crystal; space group; system; method; result
ordered AlP0.5As0.5; P-4m2, no. 115; in the Ga2PAs lattice; GFN1-xTB (tight binding); bulk modulus K 46 GPa
matlockite (PbFCl); P4/nmm; +3% biaxial strain in the (001) plane, other dimensions held; LDA; electron band mass 0.46 m_e
GeSi5N8; I-4; -; SevenNet-l3i5+D3(BJ) (machine-learned potential); volume 9.8 A^3/atom
Pb3Co2Si4O14; C2, no. 5; -; PBE+U; net spin moment 0.35 μB per atom